Computed values

net reaction Ir(CH₂CHCH₂)₃ (gas) + 3/2 CH₃OH (gas) ⟶ Ir (solid) + 3 CH₃CHCH₂ (gas) + 3/2 HCHO (gas) by CCSD(T) with measured sublimation enthalpies => reaction enthalpy at 298 K -0.34 eV
reaction Ni(iPr-dad)2(g) + 2 (CH3)3CNH2(g) → Ni(s) + 6 CH3CH(CH3)NCH2(g), iPr-dad: 1,4-diisopropyl-1,4-diazabutadiene by ωB97M(2) with measured sublimation enthalpies (remark: the same calculation in ωB97M-V missed its lab check) => reaction enthalpy at 298 K 3.71 eV
5 Mo(CO)₆ (g) + 6 SiH₃Cl (g) → Mo₅Si₃ (s) + 3 SiCl₂ (g) + 30 CO (g) + 9 H₂ (g) by CCSD(T) with measured sublimation enthalpies and rev-vdW-DF2's formation energy of the solid => reaction enthalpy at 298 K 13.36 eV
reaction TiCpCl3(g) + 2 SiHCl3(g) + 2 H2(g) → TiSi(s) + SiCl4(g) + CpH(g) + 5 HCl(g) by CCSD(T) with measured sublimation enthalpies and rev-vdW-DF2's formation energy of the solid => reaction enthalpy at 298 K 4.40 eV
reaction 2 NiCp(NO)(g) + 5 [Al(CH3)2Cl]2(g) + 25/2 H2(g) → Ni2Al3(s) + 2 AlCp(g) + 5 Al(CH3)Cl2(g) + 15 CH4(g) + 2 NH3(g) + 2 H2O(g) by ωB97M-V with measured sublimation enthalpies and rev-vdW-DF2's formation energy of the solid (remark: this method missed its lab check) => reaction enthalpy at 298 K -11.82 eV
reaction 1/2 [ScI3]2(g) + 4 SiCl4(g) + 7/2 H2(g) → ScSi(s) + 3 SiCl3I(g) + 7 HCl(g) by CCSD(T) with measured sublimation enthalpies and rev-vdW-DF2's formation energy of the solid => reaction enthalpy at 298 K 6.77 eV
reaction 1/2 [RuCl2(CO)3]2(g) + 5/3 Al(C2H5)3(g) → RuAl(s) + 2/3 AlCl3(g) + 5 C2H4(g) + 3 CO(g) + 5/2 H2(g) by ωB97M-V with measured sublimation enthalpies and rev-vdW-DF2's formation energy of the solid (remark: this method missed its lab check) => reaction enthalpy at 298 K 2.63 eV
reaction Cu(hfac)(cod)(g) + Al(CH3)3(g) → Cu(s) + Al(hfac)(CH3)2(g) + cod(g) + CH3(g), cod: 1,5-cyclooctadiene, hfac: hexafluoroacetylacetonate by ωB97M-V with measured sublimation enthalpies (remark: this method missed its lab check) => reaction enthalpy at 298 K -0.28 eV
reaction Cu(acac)2(g) + 3/2 [AlCl3]2(g) + 5/2 H2(g) → CuAl(s) + 2 Al(acac)Cl2(g) + 5 HCl(g), acac: acetylacetonate by ωB97M(2) with measured sublimation enthalpies and rev-vdW-DF2's formation energy of the solid (remark: the same calculation in ωB97M-V missed its lab check) => reaction enthalpy at 298 K 0.98 eV
the reaction Mo((CH3)3CN)2(N(CH3)2)2(g) → Mo(s) + 4/3 (CH3)3CNH2(g) + 2/3 CH3C(CH2)CH3(g) + 2 CH3NCH2(g) + 1/3 N2(g) by ωB97M-V with measured sublimation enthalpies (remark: this method missed its lab check) => reaction enthalpy at 298 K 0.03 eV
reaction NiCp(NO)(g) + 2 SiH3N(CH3)2(g) → NiSi2(s) + 2 CH3NCH2(g) + 3/2 C2H2(g) + HCN(g) + CO(g) + 9/2 H2(g) by CCSD(T) with measured sublimation enthalpies and rev-vdW-DF2's formation energy of the solid => reaction enthalpy at 298 K 3.36 eV
reaction WOF4(g) + H2(g) + 4/3 NH3(g) → W(s) + 2/3 N2(g) + H2O(g) + 4 HF(g) by ωB97M-V with measured sublimation enthalpies (remark: this method missed its lab check) => reaction enthalpy at 298 K 1.99 eV
reaction Ni(CH2CHCH2)2(g) + 2 SiH2I2(g) → NiSi(s) + SiI4(g) + 2 C2H4(g) + C2H2(g) + 2 H2(g) by ωB97M(2) with measured sublimation enthalpies and rev-vdW-DF2's formation energy of the solid (remark: the same calculation in ωB97M-V missed its lab check) => reaction enthalpy at 298 K 1.50 eV
reaction Pt(CH3)2(cod)(g) + 1/2 CH3OH(g) → Pt(s) + 5 C2H2(g) + 1/2 CO(g) + 5 H2(g), cod: 1,5-cyclooctadiene by ωB97M(2) with measured sublimation enthalpies (remark: the same calculation in ωB97M-V missed its lab check) => reaction enthalpy at 298 K 11.54 eV
reaction RuCp2(g) + 45/4 O2(g) → Ru(s) + 10 CO2(g) + 5/2 H2(g) + 5/2 H2O(g) by CCSD(T) with measured sublimation enthalpies => reaction enthalpy at 298 K -49.04 eV
reaction Ni(dmap)2(g) + 5/3 Al(CH3)3(g) → NiAl(s) + 2/3 AlH2(dmap)(g) + 4/3 CH3N(CH3)CH2C(CH3)O(g) + 5 CH3(g), dmap: 1-dimethylamino-2-propoxide by ωB97M-V with measured sublimation enthalpies and rev-vdW-DF2's formation energy of the solid (remark: this method missed its lab check) => reaction enthalpy at 298 K 7.01 eV